Computed values

Crystal & Symmetry & System & Theory & Remark & Result \\
\hline
hydroxylated m-ZrO$_2$($\bar{1}$11) slab with 4.5 bridge-bonded OH per nm² of surface & - & surface O atom (bonded to 3 Zr, and to Si of the adsorbate; 0.9 Å below the adsorbate-free surface's top heavy atom) beside intact adsorbed SiH2I2, surface coverage 0.75 nm⁻² & HSE06 ΔSCF on r2SCAN+rVV10 geometries & its lab check passed, but had no case like this; at best metastable, as a reacted form is lower; a bond of the surface opens & core-level O 1s binding energy (from the vacuum level of the adsorbate-free surface, calibrated to one measured line) 535.14 eV; core-level O 1s binding-energy shift (relative to the substrate's own line) 0.51 eV \\
bare GaN(10-10) & - & reaction H2 → H* + H* (dissociative adsorption), 0.99 nm² cell & r2SCAN+rVV10 & - & H-N distance at the transition state (a bond that the reaction forms) 1.64 Å; H-Ga distance at the transition state (a bond that the reaction forms) 1.93 Å; H-H distance at the transition state (a bond that the reaction breaks) 0.86 Å; lower bound on the transition state's imaginary frequency 403 cm-1 \\
monoclinic hafnium(IV) oxide & - & indium–niobium defect pair (InHf–NbHf), μ$_{tot}$(q = 0) = 0 μB, μ$_{tot}$(q = -1) = 1 μB & DFT-HSE06 & such values missed their lab check & emission width at 0 K (electron capture at charge 0) 0.57 eV \\
bare Ru(0001) & - & C atom (in CH3; bonded to 3 H, and to 3 Ru of the surface) of reacted AlMe2(OiPr) (split into C4H10AlO (on Ru) and CH3 (on Ru)), coverage 0.99 per nm² & PBEsol ΔSCF on r2SCAN+rVV10 geometries & not checked against measurements; other products may be lower & core-level C 1s binding-energy shift (relative to C bonded to 3 H and Al in gaseous AlMe2(OiPr), after adding the adsorbate-free surface's work function) -0.23 eV \\
tantalum(III) nitride & No. 187 & gallium diffusion via vacancies, substituting for N, as a complex with a vacant N site & PBEsol on r2SCAN geometries & not checked against measurements; activation energies built on it missed their lab check & migration barrier (within the (001) plane) 3.79 eV; upper bound on the migration barrier (in all three dimensions) 6.03 eV; top of the highest hop in which the guest moves (above the lowest guest-vacancy pair) 2.25 eV \\
β-gallium sesquioxide & - & aluminum–oxygen defect pair (Al$_\text{Ga}$–O$_\text{i}$), 0 charge state, on 6-fold gallium and 3-fold oxygen sites, in C1 symmetry & HSE06 at r2SCAN's lattice & - & bond length O-O (at the defect, 80-site cell, one k-point) 1.424 Å; mean distance from Al to 4 O neighbours (for the defect's Al, 80-site cell, one k-point) 1.882 Å \\
α-cristobalite SiO2(101) with 4.9 single silanols per nm² & - & band of the Si-O stretch of OH bonded to Si (mixed with the bend of OH bonded to Si; motion of the slab's own bonds; one mode per cell) at the reacting site after the step O-MoOCl3* + H2S → O-MoOCl2(SH)* + HCl (earlier: MoOCl4 binds at O-H and loses Cl as HCl), 1.6 nm² cell & r2SCAN+rVV10 & not checked against measurements; the product may have lower forms & infrared intensity (per cell, field normal to the surface) 7.7 km/mol \\
InGaZnO$_4$ (amorphous, bare surface) & - & surface In atom (bonded to 3 O, and to N of the adsorbate; 1.0 Å below the adsorbate-free surface's top heavy atom) beside the adsorbed product of the step Hf(NMe2)3* → Hf(NMe2)2* + NMe2* (earlier: Hf(NMe2)4 dissociates at its bond to NMe2), surface coverage 0.86 nm⁻² & r2SCAN+rVV10 & one small patch, and a learned potential made the glass; the product may have lower forms & shortest bond length In-O 2.01 Å; longest bond length In-O 2.08 Å; bond length In-N (to the adsorbate) 2.24 Å \\
Ta in the Σ5 (001) twist grain boundary of FCC Cu & - & areal solute density 1/0.64 nm⁻² & DFT-PBEsol & the same calculation in r2SCAN missed its lab check & segregation energy from a substitutional site in bulk Cu (negative if bound) (most stable site) -0.49 eV \\
NH$_2$ on fluorinated hexagonal-phase La$_2$O$_3$(0001) with F at a surface density of 15.0 nm⁻² & - & intact molecule, surface coverage 0.83 nm^-2 & HSE06-D3//r2SCAN+rVV10 & not checked against measurements; one of several forms of this termination; the surface is metastable, as it has a lower form & adsorption energy (negative if bound) -0.72 eV \\
clean Rh(111) & - & Cl atom (bonded to In, and to Rh of the surface; one of 3 alike) of intact adsorbed InCl3, surface coverage 1.01 nm⁻² & RPBE ΔSCF on r2SCAN+rVV10 geometries & its lab check passed, but had no case like this; at best metastable, as a reacted form is lower & core-level Cl 2p3/2 binding energy (from the Fermi level, calibrated to one measured line) 197.72 eV \\
(100)-oriented anatase TiO$_2$/SnO$_2$ superlattice & - & period of 3 + 1 cation planes, relaxed to zero stress & DFT (LDA) & not checked against measurements & energy relative to 0.75 anatase TiO2 + 0.25 rutile SnO2 137.6 meV per formula unit \\